{"formula": "GaP", "sg": "F-43m", "case": "90° Lomer dislocation, Burgers vector 1/2⟨110⟩, line along ⟨110⟩, glide plane (001), core structure: 5/7 ring, dipole array with cores 19 Å apart", "xc": "r²SCAN", "remark": "not checked against measurements; the crystal between the cell's cores is strongly sheared", "line energy (core and elastic parts, mean of the Ga and P cores) [eV/Å]": 1.192, "prelogarithmic elastic factor [eV/Å]": 0.595, "excess volume per unit length (mean of the Ga and P cores) [Å³/Å]": 2.8}
{"formula": "NEt3 adsorbed on Ru(0001), with a quarter layer of O in hcp hollows (2×2)", "case": "molecularly adsorbed at 0.99 per nm²", "xc": "r2SCAN+rVV10", "shortest bond from adsorbate H to surface Ru [Å]": 1.96, "largest change in C-H bond length on adsorption [Å]": 0.082, "largest change in C-N bond length on adsorption [Å]": -0.051}
{"formula": "MoO2Cl2 adsorbed on hydroxylated bixbyite Y2O3(111), with 3.1 bridging OH per nm²", "case": "coverage 0.52 per nm², intact", "xc": "r2SCAN+rVV10", "remark": "at best metastable, as a reacted form is lower in r2SCAN+rVV10", "deformation energy of the surface [eV]": 1.27, "deformation energy of the adsorbate [eV]": 1.67, "interaction energy of the deformed adsorbate and surface [eV]": -5.97, "nonlocal dispersion term of the adsorption energy [eV]": -0.41, "zero-point energy change on adsorption [eV]": 0.03, "highest harmonic wavenumber of the adsorbate [cm-1]": 932}
{"formula": "Pd_W point defect in suspended monolayer 2H-WSe₂", "xc": "HSE06", "remark": "such values missed their lab check", "transition level above valence band (+1/0) [eV]": 0.32, "transition level below conduction band (+1/0) [eV]": 1.75, "transition level relative to the vacuum level (+1/0) [eV]": -5.15, "transition level above valence band (0/-1) [eV]": 1.37, "transition level below conduction band (0/-1) [eV]": 0.70, "transition level relative to the vacuum level (0/-1) [eV]": -4.10}